With DFT (r2SCAN), we obtain for Ni2RuPt [P4/mmm] a B_0 of 225 GPa.

With r2SCAN+rVV10, we obtain for the cesium silver vanadium selenide Cs2AgVSe4 [Fddd] a calculated band gap E_g of 1.03 eV.